Within PBE0-D3(BJ)//ωB97X-D3(BJ), a ligand-transfer intermediate in the gas-phase reaction Al(CH₃)₃ + AlI₃ → Al(CH₃)₂I + Al(CH₃)I₂ (singlet, both breaking and forming bonds present) (remark: not checked against measurements) is found to have an enthalpy at 298 K relative to the separated reactants of -114.6 kJ/mol.
Within PBE0-D3(BJ)//ωB97X-D3(BJ), a ligand-transfer intermediate in the gas-phase reaction ScCl₃ + Al(CH₃)₃ → Sc(CH₃)Cl₂ + Al(CH₃)₂Cl (singlet, both breaking and forming bonds present) (remark: not checked against measurements) is found to have an enthalpy at 298 K relative to the separated reactants of -146.6 kJ/mol.
the pre-reactive complex in the gas-phase reaction of NbF₅ with CH₃CH(CH₃)OH forming Nb(CH₃CH(CH₃)O)F₄ and HF (singlet state) was studied in PBE0-D3(BJ)//ωB97X-D3(BJ) (remark: not checked against measurements), where its enthalpy at 298 K relative to the separated reactants equals -93.5 kJ/mol.
the reactant complex of the gas-phase protolysis TiI4 + (CH3)2NNH2 → Ti(CH3N(CH3)NH)I3 + HI (singlet) was studied in ωB97M-V//ωB97X-D3(BJ) (remark: not checked against measurements), where its enthalpy at 298 K relative to the separated reactants equals -64.5 kJ/mol.
Within PBE0-D3(BJ)//ωB97X-D3(BJ), the reactant complex of the gas-phase reaction Si(CH3)3(OCH3) + Si(OH)2(OSiH3)2 → Si(CH3)3(OSi(OH)(OSiH3)2) + CH3OH (singlet; second reactant: a molecular model of a geminal silanol; surface modeled: silica) (remark: not checked against measurements) is found to have an enthalpy at 298 K relative to the separated reactants of -44.9 kJ/mol.
an intermediate of the gas-phase silylation Ir(Me-amd)(CO)2 + SiH4 → Ir(SiH3)(CO)2 + HMe-amd (singlet, whose only reacting bonds are the old Ir-N and the new Ir-Si; HMe-amd: N,N'-dimethylacetamidine, Me-amd: N,N'-dimethylacetamidinate) was studied in ωB97M-V//ωB97X-D3(BJ) (remark: not checked against measurements), where its enthalpy at 298 K relative to the separated reactants equals -59.4 kJ/mol.
Within PBE0-D3(BJ)//ωB97X-D3(BJ), the reactant complex of the gas-phase abstraction Rh(acac)(cod) + H → Rh(cyclo[CH2CH2CHCHCH2CHCHCH])(acac) + H2 (doublet; acac: acetylacetonate, cod: 1,5-cyclooctadiene) (remark: not checked against measurements) is found to have an enthalpy at 298 K relative to the separated reactants of -89.7 kJ/mol.
Within PW6B95-D3(BJ)//ωB97X-D3(BJ), a ligand-transfer intermediate in the gas-phase reaction HfCl₄ + AlI₃ → HfCl₃I + AlClI₂ (singlet, both breaking and forming bonds present) (remark: not checked against measurements) is found to have an enthalpy at 298 K relative to the separated reactants of -75.7 kJ/mol.
Within PW6B95-D3(BJ)//ωB97X-D3(BJ), the reactant complex of the gas-phase reaction Al(CH3CH(CH3)O)(CH3)2 + cyclo[OSiH2OSiH2OSiH2OSiH2] → Al(OSiH2OSiH2OSiH2OSiH2OCH(CH3)2)(CH3)2 (singlet; second reactant: a molecular model of a siloxane ring of four Si; surface modeled: silica) (remark: not checked against measurements) is found to have an enthalpy at 298 K relative to the separated reactants of -81.5 kJ/mol.
a ligand-transfer intermediate in the gas-phase reaction InF₃ + AlCl₃ → InClF₂ + AlCl₂F (singlet, both breaking and forming bonds present) was studied in PBE0-D3(BJ)//ωB97X-D3(BJ) (remark: not checked against measurements), where its enthalpy at 298 K relative to the separated reactants equals -205.9 kJ/mol.
the reactant complex of the gas-phase oxidative addition MoCp(CO)(NO) + HCl → MoHCpCl(CO)(NO) (singlet) was studied in ωB97M-V//ωB97X-D3(BJ) (ωB97X-V for some structures) (remark: not checked against measurements), where its enthalpy at 298 K relative to the separated reactants equals -70.3 kJ/mol.
Within r2SCAN-D4//ωB97X-D3(BJ), the pre-reactive complex of MoO₂Cl₂ and C₆H₅OH leading to MoO(OC₆H₅)(OH)Cl₂ in the gas phase (singlet; second reactant: a molecular model of a phenolic hydroxyl; surface modeled: an oxidised carbon mask, or a resist) (remark: not checked against measurements) is found to have an enthalpy at 298 K relative to the separated reactants of -28.7 kJ/mol.
Within r2SCAN-D4//ωB97X-D3(BJ), the reactant complex of the gas-phase reaction Al(CH3CH(CH3)O)(CH3)2 + Si(OOH)(OSiH3)3 → Al(OOSi(OSiH3)3)(CH3)2 + CH3CH(CH3)OH (singlet; second reactant: a molecular model of a hydroperoxide; surface modeled: silica) (remark: not checked against measurements) is found to have an enthalpy at 298 K relative to the separated reactants of -113.3 kJ/mol.
Within PBE0-D3(BJ)//ωB97X-D3(BJ), the reactant complex (RC) for the ligand-exchange reaction VOCl₃ + Al(CH₃)₃ → VO(CH₃)Cl₂ + Al(CH₃)₂Cl in the gas phase (singlet state) (remark: not checked against measurements) is found to have an enthalpy at 298 K relative to the separated reactants of -39.8 kJ/mol.
a ligand-transfer intermediate in the gas-phase reaction InF₃ + BH₃ → InHF₂ + BH₂F (singlet, both breaking and forming bonds present) was studied in PBE0-D3(BJ)//ωB97X-D3(BJ) (remark: not checked against measurements), where its enthalpy at 298 K relative to the separated reactants equals -133.0 kJ/mol.
Within r2SCAN-D4//ωB97X-D3(BJ), the encounter complex of CuCl and CH₃OH en route to the oxidative-addition product CuH(CH₃O)Cl in the gas phase (singlet state) (remark: not checked against measurements) is found to have an enthalpy at 298 K relative to the separated reactants of -133.7 kJ/mol.
Within ωB97M-V//ωB97X-D3(BJ), the pre-reactive complex in the gas-phase insertion reaction of AlH(CH₃)₂ with SiH₂ to give Al(SiH₃)(CH₃)₂ (singlet state) (remark: not checked against measurements) is found to have an enthalpy at 298 K relative to the separated reactants of -135.7 kJ/mol.
Within PBE0-D3(BJ)//ωB97X-D3(BJ), the reactant complex of the gas-phase insertion MoOF4 + SiF2 → MoO(SiF3)F3 (singlet) (remark: not checked against measurements) is found to have an enthalpy at 298 K relative to the separated reactants of -27.6 kJ/mol.
the InF₂···HF complex in the exit channel of the gas-phase abstraction reaction between InF₃ and atomic hydrogen (spin doublet) was studied in PBE0-D3(BJ)//ωB97X-D3(BJ) (remark: not checked against measurements), where its enthalpy at 298 K relative to the separated reactants equals -192.3 kJ/mol.
Within ωB97M-V//ωB97X-D3(BJ), the TiHBr₃···AlH₂Br product complex formed by gas-phase ligand exchange between TiBr₄ and AlH₃ (singlet state) (remark: not checked against measurements) is found to have an enthalpy at 298 K relative to the separated reactants of -97.4 kJ/mol.
Within PW6B95-D3(BJ)//ωB97X-D3(BJ), the reactant complex of the gas-phase reaction MoO2Br2 + Si(OCH3)(OSiH3)3 → MoO2(OSi(OSiH3)3)Br + CH3Br (singlet; second reactant: a molecular model of a methoxy group; surface modeled: silica) (remark: not checked against measurements) is found to have an enthalpy at 298 K relative to the separated reactants of -54.9 kJ/mol.
Within PW6B95-D3(BJ)//ωB97X-D3(BJ), the product complex in the RuCl₃ + SiH₃Cl abstraction channel of the gas-phase RuCl₄ + SiH₃ reaction (spin doublet) (remark: not checked against measurements; a ground state's spin is unsure) is found to have an enthalpy at 298 K relative to the separated reactants of -280.0 kJ/mol.
the reactant complex of the gas-phase reaction Ru(C2H5)Cp(CO)2 + Si(OH)(CH3)(OSiH3)2 → Ru(OSi(CH3)(OSiH3)2)Cp(CO)2 + C2H6 (singlet; second reactant: a molecular model of a silanol beside a methyl; surface modeled: a low-k organosilicate) was studied in r2SCAN-D4//ωB97X-D3(BJ) (remark: not checked against measurements), where its enthalpy at 298 K relative to the separated reactants equals -27.0 kJ/mol.
Within PW6B95-D3(BJ)//ωB97X-D3(BJ), the MoOCl₂I···AlClI₂ product complex formed by gas-phase ligand exchange between MoOCl₃ and AlI₃ (spin doublet) (remark: not checked against measurements) is found to have an enthalpy at 298 K relative to the separated reactants of -138.6 kJ/mol.
the entrance-channel complex of the gas-phase CH₃CH₂OH + SiF(OSiH₃)₃ → HF + Si(OSiH₃)₃(OCH₂CH₃) reaction (singlet; second reactant: a molecular model of a fluoride; surface modeled: silica) was studied in PBE0-D3(BJ)//ωB97X-D3(BJ) (remark: not checked against measurements), where its enthalpy at 298 K relative to the separated reactants equals -28.5 kJ/mol.
the pre-reactive complex for the protonolysis reaction CuCl + HCOOH → Cu(HCOO) + HCl in the gas phase (singlet state) was studied in PW6B95-D3(BJ)//ωB97X-D3(BJ) (remark: not checked against measurements), where its enthalpy at 298 K relative to the separated reactants equals -115.6 kJ/mol.
Within PW6B95-D3(BJ)//ωB97X-D3(BJ), the reactant complex of the gas-phase reaction Ru(tmm)(CO)2 + Si(OH)(NH2)3 → RuH(OSi(NH2)3)(tmm)(CO)2 (singlet; second reactant: a molecular model of a silanol on nitride; surface modeled: silicon nitride; tmm: trimethylenemethane) (remark: not checked against measurements) is found to have an enthalpy at 298 K relative to the separated reactants of -121.8 kJ/mol.
Within PW6B95-D3(BJ)//ωB97X-D3(BJ) (ωB97X-V for some structures), the reactant complex (RC) for the ligand-exchange reaction ReCl₅ + Si₂H₆ → ReHCl₄ + SiH₃SiH₂Cl in the gas phase (spin triplet) (remark: not checked against measurements; strong spin-orbit coupling is left out) is found to have an enthalpy at 298 K relative to the separated reactants of -15.9 kJ/mol.
the reactant complex of the gas-phase ligand exchange WF6 + AlI3 → WF5I + AlFI2 (singlet) was studied in r2SCAN-D4//ωB97X-D3(BJ) (remark: not checked against measurements), where its enthalpy at 298 K relative to the separated reactants equals -26.4 kJ/mol.
the product complex in the Rh(PF₃)₂ + SiH₃Cl abstraction channel of the gas-phase RhCl(PF₃)₂ + SiH₃ reaction (spin doublet) was studied in PBE0-D3(BJ)//ωB97X-D3(BJ) (remark: not checked against measurements), where its enthalpy at 298 K relative to the separated reactants equals -179.8 kJ/mol.
Within ωB97M-V//ωB97X-D3(BJ), the product complex of the gas-phase silylation Al(CH3CH(CH3)O)(CH3)2 + Si2H6 → Al(CH3CH(CH3)O)(SiH3)(CH3) + SiH3CH3 (singlet) (remark: not checked against measurements) is found to have an enthalpy at 298 K relative to the separated reactants of -25.0 kJ/mol.
the entrance-channel complex of the gas-phase HN(CH₃)₂ + Si(OCH₃)(OSiH₃)₃ → Si(OH)(OSiH₃)₃ + N(CH₃)₃ reaction (singlet; second reactant: a molecular model of a methoxy group; surface modeled: silica) was studied in r2SCAN-D4//ωB97X-D3(BJ) (remark: not checked against measurements), where its enthalpy at 298 K relative to the separated reactants equals -26.1 kJ/mol.